Q: What does HSE06 give for a pair made of a substitutional Mg impurity at the Hf site and an O monovacancy in monoclinic hafnium(IV) oxide (lowest-energy structure taken separately for each charge) (remark: not checked against measurements)?
A: The P_min (q = 0), lowest principal value of the elastic dipole tensor P_ij (P > 0 for expansion) is -6.1 eV, the intermediate principal elastic dipole component, charge 0 (sign convention: positive = expansive) is -3.0 eV and the highest principal component of the elastic dipole tensor, P_max (charge state 0, positive for expansion of the host) is 1.5 eV.

Task: estimate the r2SCAN+rVV10 result for an O3≡Ge• dangling bond near the GeO2/Ge(001) interface (3.7 Å into the amorphous GeO2 from interface 2, total charge 0, reaction: Ge• + H2 → Ge-H + H) (remark: one path at one site in one model; not checked against measurements).
Answer: barrier for the forward reaction 1.19 eV, E_a,rev 0.12 eV and reaction energy 1.07 eV

Task: estimate the r2SCAN+rVV10//rev-vdW-DF2 result for the reaction PF3* → PF2* + F* on Co/Si-terminated CoSi(100) (remark: not checked against measurements; the slab's lower magnetic state isn't used).
Answer: ΔE_r (each adsorbed species calculated separately) 0.30 eV

Task: estimate the HSE06 on r2SCAN+rVV10 geometries result for Y in place of Al at the 180° domain wall on (21-30) in wurtzite AlN (an IDB* with a kink every 2½ cells, whose step moves those kinks, charge 0, one defect per 82 Å² of wall) (remark: not checked against measurements).
Answer: trapping energy of the defect at the domain wall, positive if attractive 0.082 eV and magnitude of the energy change of the defect from one domain to the other 0.000 eV

Task: estimate the LAK ΔSCF on r2SCAN geometries result for a Zn atom (neighbours O at 2.00, 2.01 and 2.02 Å; H at 1.66 Å; nearest metal Ga at 3.06 Å; 1.66 Å from the defect) at an O vacancy holding one H (charge +1; as H on metal; the missing O was bonded to 3 In and 1 Zn; nearest metals Zn at 1.8 Å, In at 2.1 Å, In at 2.5 Å, In at 2.6 Å and Zn at 3.6 Å) in In-Ga-Zn oxide (amorphous, 3:1:2 metal atomic ratio) (remark: not checked against measurements; a learned potential made the glass; without the cell's charged background, about 0.2 eV higher per unit of positive charge).
Answer: ΔE_B(Zn 2p) with respect to the pristine-film Zn average 0.17 eV

Task: estimate the optB88-vdW//rev-vdW-DF2 result for the reaction CH3N(C)CH2CCH2* → CH3N(C)CH2CCH* + H* on Ni(111) (remark: not checked against measurements).
Answer: ΔE_r (each adsorbed species calculated separately) -0.68 eV

Q: What does r²SCAN give for an In atom (bonded to 6 O at 2.10 to 2.43 Å) in In-Zn-O in the amorphous phase (In:Zn at. ratio 1:1) (pristine, quenched model 4) (remark: such values missed their lab check, which had only other elements; a learned potential made the glass)?
A: The ¹¹⁵In C_Q is -177 MHz and the η (EFG) is 0.73.

Task: estimate the BEEF-vdW on rescaled rev-vdW-DF2 geometries result for As in place of one Nb atom 4.1 Å below the Si-terminated NbSi2(10-12) surface (remark: the same calculation in rev-vdW-DF2 missed its lab check on pure metals; metastable, as a structure with a displaced host atom lies lower).
Answer: E_form(As_Nb) with respect to AsH3(g) − 3/2 H2(g) and solid Nb 3.65 eV

Task: estimate the r2SCAN+rVV10 result for a C atom (bonded to 3 H and Zn; one of 2 alike) of intact adsorbed ZnMe2 on hydroxylated α-Al2O3(0001), with 15.3 bridging OH per nm² (coverage 0.73 per nm²).
Answer: minimum C–H bond length 1.09 Å, maximum C–H bond length 1.10 Å, C-Zn bond distance 1.96 Å and z coordinate relative to the highest non-hydrogen atom of the slab without adsorbate 2.9 Å

Q: What does r2SCAN+rVV10 give for a vacancy of B beside a vacancy of N in free-standing monolayer h-BN?
A: The equilibrium charge state at midgap is -1 e.

Q: What does B2GP-PLYP-D3(BJ)//ωB97X-D3(BJ) give for the gas-phase electron-impact dissociative ionization Se(NH2)2 + e⁻ → NH2⁺ + Se(NH2) + 2e⁻ (remark: not checked against measurements)?
A: The thermochemical onset at 0 K is 13.32 eV.

Q: What does optB86b-vdW give for a 7-layer stack of H-MoTe2 in AbA BcB CaC AbA BcB CaC AbA stacking (site order: bottom to top, uppercase = anion) (remark: not checked against measurements)?
A: The lattice constant set equal to that of the freestanding monolayer is 3.518 Å, the interlayer E_bind (per interface) is 24.98 meV/Å^2, the dipole potential step (upper vacuum relative to lower vacuum) is -341.9 mV and the P_2D (out of plane, positive upward) is -3.027 pC/m.

Q: What does rev-vdW-DF2 give for the reaction IrO(chd)* → Ir(chd)* + O* on Ir(211) (chd: 1,3-cyclohexadiene) (remark: this method missed its lab check; the saddle has no imaginary mode on a rigid slab)?
A: The activation barrier relative to the adsorbed reactant is 0.34 eV.

Task: estimate the r2SCAN+rVV10 result for the band of the rock of GeH3 bonded to Ge (2 modes per cell) at the reacting site before the step GeH3* → GeH* + H2(g) (at the two atoms of one dimer (Ge-GeH3 and Ge-H)) on otherwise H-covered Si(001)-2×1 (2.4 nm² cell).
Answer: harmonic vibrational frequency (intensity-weighted average) 455 cm^-1 and harmonic wavenumber after deuteration (H → D) 334 cm^-1

Task: estimate the r2SCAN+SOC + Boltzmann transport with a constant relaxation time result for LiPt7 in Fm-3m (r2SCAN-relaxed structure) (remark: the same calculation in r2SCAN missed its lab check on Hall coefficients for a constant mean free path; the mean Hall coefficient's sign depends on the scattering that is assumed).
Answer: ordinary low-field Hall coefficient R_H at 295 K (negative for electrons) 0.133 ×10⁻¹⁰ m³/C

Task: estimate the ωB97M-V//r2SCAN+rVV10 result for dicarbonyl(cyclopentadienyl)(ethyl)ruthenium adsorbed on a full inhibitor layer of (dimethylamino)trimethylsilane (bound by SiMe3(NMe2) + H* → SiC3H9* + C2H7N; 2.8 per nm²) on OH-terminated amorphous SiO2 (4.1 OH nm⁻²) (A = 1.45 nm² per cell) (remark: not checked against measurements; one patch of a glass that a learned potential made; the slab has a lower form).
Answer: molecular adsorption energy, E(surface + molecule) − E(surface) − E(molecule) -0.71 eV